With PET-OMat-S (machine-learned potential), we obtain for rock-salt GaAs in Fm-3m a shear modulus (VRH average) of 18.96 GPa, a Young's modulus E in the Hill approximation of 51.45 GPa, an energy difference ΔE with respect to the zincblende phase of 326.8 meV/atom, a Hill-averaged Poisson ratio of 0.357, a polycrystalline longitudinal sound velocity of 3.725 km/s and a polycrystalline transverse sound velocity of 1.757 km/s. Measurements on GaAs (F-43m) find a Young's modulus of 119 GPa (single crystal), a Poisson's ratio of 0.24, a longitudinal speed of sound of 5.2 km/s (293 K) and a transverse speed of sound of 3.35 km/s (300 K). Measurements on GaAs (zincblende, F-43m) find a shear modulus of 48.8 GPa (isotropic polycrystal average).
With DFT-PBEsol, we obtain for tetragonal Bi3Ta2N3O4 in I-4m2 an atomic volume of 13.6 Å3/atom.